Simulation summary

[MACE-MPA-0 (machine-learned potential)] Bi1 Li2 Nb1 O6 (R3), biaxial ε_∥ = +4.5%, (0001) plane: V/N = 13.4 Å3/atom
[r2SCAN] stannite Cu2CdSiTe4: V/N = 28.0 Å3/atom